{"formula": "Co on Ag(111) in pseudomorphic registry", "case": "3 atomic layers", "xc": "r²SCAN+rVV10", "work function [eV]": 4.17, "shortest adlayer–Ag(substrate) interatomic distance, first adlayer [Å]": 2.72, "average Bader charge of the first-layer atoms [e]": 0.11, "absolute Hirshfeld spin moment per atom of the top layer [Bohr magnetons]": 2.08, "surface d-band center vs. E_F, top layer [eV]": -1.84}
{"formula": "α-quartz SiO2", "case": "silicon-site yttrium, charge-state-specific ground-state geometry", "xc": "HSEsol", "remark": "the supercell may bias an open shell's anisotropy; not checked against measurements", "formation energy sensitivity to equibiaxial tensile strain in the (001) plane for the defect with charge 0, ∂E_form/∂ε [meV/%]": -97, "minimum ∂E_form/∂ε over orientations, uniaxial tension along [100] with lateral relaxation, charge state 0 [meV/%]": -104, "strain derivative of the defect formation energy for uniaxial stress along [100] (tensile strain positive), charge state 0, maximum over defect orientations [meV/%]": 37}
{"formula": "the gas-phase dissociation Ni(CO)2(NMe3) → Ni(CO)2 + NMe3", "xc": "r²SCAN-D4//ωB97X-D3(BJ)", "remark": "not checked against measurements", "bond cleavage energy at 0 K [eV]": 1.24}
{"formula": "N2 adsorbed on the Al/Ir-terminated IrAl(110) surface", "xc": "detailed balance with unit sticking on r²SCAN+rVV10//rev-vdW-DF2", "remark": "the same calculation in rev-vdW-DF2 missed its lab check on binding energies", "base-10 logarithm of the desorption rate constant in s⁻¹ at 200 °C": 8.6, "base-10 logarithm of the desorption rate constant in s⁻¹ at 300 °C": 9.8, "base-10 logarithm of the desorption rate constant in s⁻¹ at 400 °C": 10.5}
{"formula": "CO adsorbed on the hydroxylated bixbyite In2O3 (111) surface (3.4 bridging OH nm⁻²)", "case": "molecular adsorbate, areal density 0.56 nm⁻²", "xc": "r²SCAN+rVV10", "remark": "not checked against measurements; at best metastable, as a reacted form is lower in r2SCAN+rVV10; a bond of the surface opens", "energy of adsorption, negative when adsorption is favorable [eV]": -0.51}
{"formula": "cubic ZnS", "case": "sulfur-site antimony", "xc": "r²SCAN with HSE06 band edges", "remark": "a charge may not be stable; this method missed its lab check", "highest stable charge state [e]": 2}
{"formula": "CHCH2OH adsorbed on the Ru (0001) facet", "xc": "rev-vdW-DF2", "intra-adsorbate O–H bond length [Å]": 0.98}
{"formula": "monoclinic HfO2", "sg": "P21/c", "case": "interstitial Co, charge +2, spin 1/2, about Ci symmetry, nucleus: Co with 4 O at 1.87 to 1.89 Å and 2 Hf at 2.53 Å, part of the defect and with the most spin", "xc": "DD-PBE0 on HSE06 geometries", "site spin magnetisation (Voronoi-cell integration) [electrons]": 1.003}
{"formula": "SiICH2CHCH2* dissociation into CH2CHCH2* and SiI* on the Co/Si-terminated CoSi(100) surface", "xc": "r²SCAN+rVV10//rev-vdW-DF2", "remark": "the same calculation in rev-vdW-DF2 missed its lab check; the slab's lower magnetic state isn't used", "transition-state energy relative to the adsorbed reactant [eV]": 1.01}
{"formula": "reaction SiH3Cl* → SiH2Cl* + H* on Si-terminated CoSi2(111) precovered with 5.4 SiCl per nm²", "case": "supercell area of 1.12 nm²", "xc": "rev-vdW-DF2", "remark": "this method missed its lab check on clean surfaces' barriers; DFT didn't follow the whole path; the clean surface's value is doubtful", "TS energy shift, covered minus clean surface, gas-referenced [eV]": 0.21}
{"formula": "bare Al(111) slab", "case": "Cl atom (bonded to Al, and to Al of the surface) of intact adsorbed AlMe2Cl, surface concentration Γ = 0.91 nm⁻²", "xc": "r²SCAN ΔSCF on r²SCAN+rVV10 geometries", "remark": "its lab check passed, but had no case like this", "BE(Cl 2p3/2) relative to the Fermi edge with single-line experimental calibration [eV]": 199.25}
{"formula": "gas-phase reaction TiCl3(OCH2CF3) → TiCl3 + OCH2CF3", "xc": "a collision-limit estimate on CCSD(T)//PBE0-D3(BJ)", "remark": "not checked against measurements", "log10(k∞,max/s⁻¹) at 200 °C": -25.6, "log10(k∞,max/s⁻¹) at 300 °C": -17.8, "log10(k∞,max/s⁻¹) at 400 °C": -12.3}
{"formula": "otherwise H-passivated Si(001)-2×1 surface", "case": "reaction B2H6(g) → BH3* + BH3(g) (dissociative adsorption; one BH3 stays on the Si atom) at the two atoms of one dimer (bare Si and bare Ge), 2.36 nm² supercell", "xc": "HSE06-D3(BJ)//r²SCAN+rVV10", "remark": "not checked against measurements", "energy of adsorption before reaction, with negative values for bound states [eV]": -0.42, "reaction energy from separated reactants to separated products [eV]": 0.73, "reaction energy for the lowest-energy site found, between separated reactants and separated products [eV]": 0.19}
{"formula": "amorphous InGaZnO4 of low density (5.24 g/cm³)", "case": "Ga atom (bonded to 4 O at 1.77 to 1.85 Å), defect-free, quenched sample 5", "xc": "HSE06 on r²SCAN geometries", "remark": "such values missed their lab check; a learned potential made the glass", "⁷¹Ga NMR quadrupolar coupling parameter C_Q [MHz]": -15.4}
{"formula": "a-In-Ga-Zn-O (In:Ga:Zn = 1:3:6) containing an H_i defect", "xc": "DD-PBE0", "remark": "a learned potential made the glass; not checked against measurements", "σ[ε(+1/-1)] over sites (q = -1: hydride only) [eV]": 0.20}
{"formula": "Me-amd adsorbed on Ru/Si-terminated CsCl-type RuSi(110)", "case": "Me-amd: N,N'-dimethylacetamidinate", "xc": "RPBE//rev-vdW-DF2", "remark": "the same calculation in rev-vdW-DF2 missed its lab check", "E_form (ref. CH4(g), NH3(g), H2(g)) [eV]": 5.22}
{"formula": "the aqueous equilibrium [Co(H2O)6]²⁺ + H3SiO4⁻ ⇌ [Co(H3SiO4)(H2O)5]⁺ + H2O", "case": "ligand, in any protonation state: silicate", "xc": "r²SCAN-D4/SMD//B3LYP-D4 with no outer waters", "remark": "the same calculation in ωB97M-V/SMD missed its lab check; the method's mean absolute error on like measurements is 8.8 log units", "base-10 logarithm of the binding constant K at 25 °C": 10.5}
{"formula": "a 4-atom Pt cluster on Ir(111)", "case": "unreacted with the surface", "xc": "r²SCAN+rVV10", "remark": "this method missed its lab check; a larger cell may hold a lower, longer shape", "energy of the heaped or upright form less the flat-lying form [eV]": 0.86}
{"formula": "amorphous multicomponent oxide with In, Ga and Zn cations in a mole ratio of 2:1:2", "case": "O atom (bonded to 2 In and 2 Zn; 3.54 Å from the defect) at an O vacancy (charge 0; the missing O was bonded to 2 In and 2 Zn; nearest metals Zn at 1.6 Å, Zn at 1.7 Å, In at 1.9 Å, In at 2.6 Å and Ga at 3.4 Å)", "xc": "HSE06 on r²SCAN geometries", "remark": "such values missed their lab check; a learned potential made the glass; the sign means little, as η is near 1", "electric quadrupole coupling constant C_Q of the O-17 nucleus [MHz]": -1.14}
{"formula": "bare Mo(110) slab", "case": "C atom (bonded to H and 2 C) of intact adsorbed HfCp2Me2, surface concentration Γ = 0.89 nm⁻²", "xc": "RPBE ΔSCF on r²SCAN+rVV10 geometries", "remark": "its lab check passed, but had no case like this; partly dissociated, with a bond stretched by over 18%; at best metastable, as a reacted form is lower", "BE(C 1s) relative to the Fermi edge with single-line experimental calibration [eV]": 284.17}
{"formula": "Pt(MeCp)Me3 adsorbed on Si(100)-(2×1), with one OH and one H on each dimer, and every OH on the same side of the row", "case": "molecular adsorbate, areal density 0.85 nm⁻²", "xc": "r²SCAN+rVV10", "net QTAIM charge of the adsorbate [e]": 0.02, "E_vac(after adsorption) − E_vac(before adsorption) [eV]": -0.16}
{"formula": "solid Zr(C16H20)(BH4)2 (C16H20 has SMILES CC(C)(c1ccc[cH-]1)C(C)(C)c1ccc[cH-]1)", "case": "molecular solid, P-1, 2 f.u. per primitive cell", "xc": "r²SCAN+rVV10//rev-vdW-DF2", "remark": "the same calculation in rev-vdW-DF2 missed its lab check on differences between like compounds", "static sublimation energy without vibrational contributions [kJ/mol]": 134.0, "sublimation enthalpy at 298 K from the static energy with a −2RT correction [kJ/mol]": 129.1}
{"formula": "Σ17 (334)[1-10] symmetric tilt grain boundary in bcc Nb", "xc": "LAK + Landauer transport", "remark": "the same calculation in r2SCAN missed its lab check", "areal resistance [fΩ m²]": 0.524, "⟨R⟩, average electron reflection probability [%]": 49.2, "conductance per area from the Landauer formula [×10¹⁵ S/m²]": 0.9386}
{"formula": "amorphous In-Ga-O with In:Ga = 1:1", "case": "H atom (neighbours Ga at 1.58 Å (which has 3 O), In at 2.01 Å (5 O); nearest O at 2.49 and 2.53 Å) at an O vacancy holding two H (charge +2; as one H on metal and a hydroxyl; the missing O was bonded to 1 In and 2 Ga; nearest metals Ga at 1.6 Å, In at 2.1 Å, Ga at 2.7 Å, Ga at 3.0 Å and In at 3.2 Å)", "xc": "HSE06 on r²SCAN geometries", "remark": "such values missed their lab check, which had only other elements; a learned potential made the glass", "²H quadrupole coupling constant C_Q [MHz]": 0.083, "EFG asymmetry parameter η": 0.25}